At the HISS level, the (11-20) surface of CdZn4S2Se3 (R3m) (7.9 Å film) shows a calculated minimum direct energy gap of 3.334 eV.

At the BLYP level, the B1 PuSb(110) surface (10.9 Å slab) shows a magnetic moment per atom of 2.5 μB/atom.

At the DFT-LDA level, a (111)-oriented surface of cesium tantalum iodide (Cs2TaI6) (Fm-3m, #225) (6.6 Å thick layer) (remark: doubtful: it includes the strain energy of another functional's geometry) shows a surface energy of 0.1 J m-2.

At the HSE12s level, a neutral N-site vacancy (6-fold site) in Fe<sub>2</sub>Sr<sub>2</sub>LiN<sub>3</sub> (C2/c) (supercell of 32 atoms) shows a net magnetic moment of the simulation cell (spin only) of 0.996 μ_B and a highest spin moment of any atom of 3.047 μ_B.

According to PET-OMAD-S (machine-learned potential), MoTa<sub>4</sub>C<sub>4</sub> (I4/m) has a wavenumber of the lowest-lying optical phonon at the Brillouin zone centre (negative if imaginary) of 60.80 cm^-1.

According to PET-OMat-S (machine-learned potential), Bi<sub>2</sub>Pd<sub>4</sub>Ca<sub>3</sub> (C2/m) has a wavenumber of the lowest-lying optical phonon at the Brillouin zone centre (negative if imaginary) of 33.40 cm^-1.

According to HSE06 hybrid DFT, the Al<sub>2</sub>Ni<sub>3</sub>PdHf<sub>2</sub>(11-20) surface (P3m1) (6.1 Å slab) (remark: doubtful: it includes the strain energy of another functional's geometry) has a surface energy of 2.1 J m-2.

According to HISS, a sheet of Sn<sub>2</sub>NbS<sub>4</sub>Se<sub>2</sub> (C2/m) (2 ML) has a mean density of states in a window of roughly ±0.2 eV centred on E<sub>F</sub> of 0.135 states/eV per atom.

According to r2SCAN+D3(BJ), I on the S site (site 3 of 6) in SnTaHfS<sub>6</sub> (P3m1) (1-in-24 replacement) has a unit cell dimension a of 3.570 angstrom, a c of 18.10 angstrom, a mean dopant–neighbour distance over the 3 closest atoms of 2.976 angstrom and a per-atom volume change ΔV/V<sub>0</sub> of 3.127 %.

According to r2SCAN meta-GGA, SrBaCdPbTe4 (P-1) has a ΔE<sub>f</sub> of -1.2 eV/atom.

At the r2SCAN+SOC level, the GaHfSc<sub>2</sub>(110) surface (P4/mmm) (4.5 Å slab) shows a mean density of states in a window of roughly ±0.2 eV centred on E<sub>F</sub> of 0.916 states/eV per atom.

According to r2SCAN meta-GGA, Co<sub>6</sub>CaSb<sub>4</sub> (P-6m2) has a mean density of states in a window of roughly ±0.4 eV centred on E<sub>F</sub> of 0.565 states/eV per atom, a DOS spin polarization near E<sub>F</sub> of -18.80 % and a highest spin moment of any atom of 0.982 μ_B.

At the DFT (PBEsol) level, Cu on the Au site in AuLa<sub>2</sub>Ge (P4/mmm) (1-in-8 replacement) shows a unit cell dimension a of 3.625 angstrom, a c of 7.665 angstrom, a mean dopant–neighbour distance over the 8 closest atoms of 3.188 angstrom and a per-atom volume change ΔV/V<sub>0</sub> of -0.547 %.

At the evGW0@r2SCAN level, Al<sub>2</sub>InSb<sub>3</sub> (Pm) shows a calculated largest eigenvalue gap in the neighborhood of the Fermi level of 1.460 eV and a calculated highest occupied to lowest unoccupied eigenvalue gap of 1.460 eV.

At the DFT-LDA level, NiMg<sub>3</sub>O<sub>4</sub> (Cmmm) shows a magnetic moment per atom of 0.2 μB/atom.

According to DFT-LDA, a sheet of MnTe<sub>2</sub> (P-3m1) (1 monolayer) has a ΔE<sub>f</sub> of 0.0 eV/atom.